Calculated properties

[PET-MAD-S 1.6 (machine-learned potential)] Ga6SbPSe4 [C2/m]: G_H = 26.94 GPa, Hill Young's modulus E_H = 70.04 GPa, ν_VRH = 0.300, speed of sound (longitudinal, polycrystalline) = 3.941 km/s, speed of sound (shear waves, polycrystal) = 2.108 km/s, Debye temperature from elastic constants = 257.2 K